| Compound | Symmetry | Case | Method | Theoretical bandgap energy [eV] |
|---|---|---|---|---|
| PtCo₄Ir₃ | #99 | (110) face, 7.5 Å thin film | GGA-PBEsol | 0.00 |